First-principles data

| Compound | Space group | Case | Method | Result |
|---|---|---|---|---|
| La2SbO2 | I4/mmm | (101) surface, 11.5 Å film | r2SCAN | average nearest-neighbour interatomic distance 2.484 Å; film thickness measured between the outermost atomic centers 10.26 Å; shortest interatomic contact 2.221 Å |
| SnGeS3 | P21/c | isolated sheet, thickness of 2 layers | HSE06@PBE | electron affinity (EA) 3.53 eV |
| V2MoCr | P4/mmm | (110)-oriented surface, 6.3 Å thick layer | PBEsol | D(E) averaged from about 0.2 eV below to about 0.2 eV above EF 1.271 states/eV per atom |
| AlB2-type TaB2 | P6/mmm | Al_Ta defect, 12.5% Al doping | r2SCAN | D(E) averaged from about 0.4 eV below to about 0.4 eV above EF 0.292 states/eV per atom |